First-principles data

[HSE06] monoclinic HfO2 (P21/c), Nb on Hf's site next to interstitial N, in its lowest form at each charge (remark: the pair may not be bound; not checked against measurements): (3+/2+) charge transition level above the VBM = 1.59 eV, pressure derivative of the (+3/+2) level position above the valence-band maximum = -9 meV/GPa, d[EC − ε(+3/+2)]/dP = 10 meV/GPa